DFT results

We ran DFT-r2SCAN on FeSr2LiN2 (P42/mmc) and found that its net magnetic moment is 0.5 μB/atom. We ran DFT-r2SCAN on ZnCr2Ge (P4/mmm) and found that its net magnetic moment is 0.0 μB/atom. We ran DFT-r2SCAN on Zn4YGe2 (R-3m) and found that its net magnetic moment is 0.0 μB/atom. We ran r2SCAN+U on Mn3O5 (P-1) (remark: the magnetic order is undecided) and found that its net magnetic moment is 1.4 μB/atom. When LiVO2 (Fd-3m) is calculated with DFT-r2SCAN (remark: the magnetic order is undecided), the net magnetic moment is 0.0 μB/atom. We ran DFT-r2SCAN on Ge3N4 (R-3m) and found that its net magnetic moment is 0.0 μB/atom. When Ac4NiMn3O12 (C2/m) is calculated with r2SCAN+U, the net magnetic moment is 0.7 μB/atom. We ran DFT-r2SCAN on Ni2Al3Si (P4/nmm) and found that its net magnetic moment is 0.0 μB/atom. We ran DFT-r2SCAN on Sr5GeP2 (Pna21) and found that its net magnetic moment is 0.0 μB/atom. When Zr3Ir4Zn (Im-3m) is calculated with DFT-r2SCAN (remark: the magnetic order is undecided), the net magnetic moment is 0.1 μB/atom. We ran r2SCAN+rVV10 on VSF (P-1) (remark: the magnetic order is undecided) and found that its net magnetic moment is 0.7 μB/atom. When Pb2ZrTiO6 (P4mm) is calculated with DFT-r2SCAN, the net magnetic moment is 0.0 μB/atom. When HfCu2O4 (I41/a) is calculated with DFT-r2SCAN, the net magnetic moment is 0.0 μB/atom. When Mn2TiK3Sb3Te (Cm) is calculated with r2SCAN+rVV10, the net magnetic moment is 0.0 μB/atom. We ran DFT-r2SCAN on CuAgY2O4 (I4/mmm) and found that its net magnetic moment is 0.0 μB/atom. When ZnSnSe2 (P21/m) is calculated with r2SCAN+rVV10, the net magnetic moment is 0.0 μB/atom. We ran DFT-HSE06 on RhPd5Ca6F24 (Fmmm) (remark: the magnetic order is undecided) and found that its net magnetic moment is 0.0 μB/atom. We ran r2SCAN+rVV10 on Mg3Be4As4Se (R-3m) and found that its net magnetic moment is 0.0 μB/atom. We ran r2SCAN+rVV10 on ScHf(CN2)2N (P3c1) and found that its net magnetic moment is 0.0 μB/atom. We ran r2SCAN+U on Na2MnFe2(PO4)3 (C2/c) and found that its net magnetic moment is 0.0 μB/atom. We ran DFT-r2SCAN on InScO3 (R-3) and found that its net magnetic moment is 0.0 μB/atom. When Ca4As6O19 (I23) is calculated with HSEsol, the net magnetic moment is 0.0 μB/atom. We ran DFT-r2SCAN on Os2TaZr (Pm-3m) and found that its net magnetic moment is 0.0 μB/atom. We ran r2SCAN+rVV10 on TaO (Pm-3m) and found that its net magnetic moment is 0.0 μB/atom. When PdCoSrP2 (Cmme) is calculated with DFT-r2SCAN, the net magnetic moment is 0.3 μB/atom. We ran DFT-r2SCAN on InZn2SbN4 (I-4) and found that its net magnetic moment is 0.0 μB/atom. When ε-FeO2H is calculated with r2SCAN+U+rVV10, the net magnetic moment is 0.0 μB/atom. When YMoSbO7 (P63mc) is calculated with r2SCAN+rVV10, the net magnetic moment is 0.0 μB/atom. When Ti4ScLuLi8Te13 (P3m1) is calculated with DFT-r2SCAN (remark: the magnetic order is undecided), the net magnetic moment is 0.1 μB/atom. When MnFe5 (P6/mmm) is calculated with DFT-r2SCAN, the net magnetic moment is 2.9 μB/atom. We ran r2SCAN+rVV10 on 2H-WSeS (P63mc) and found that its net magnetic moment is 0.0 μB/atom. We ran r2SCAN+rVV10 on AgLaSb2O5 (P4/mbm) and found that its net magnetic moment is 0.0 μB/atom.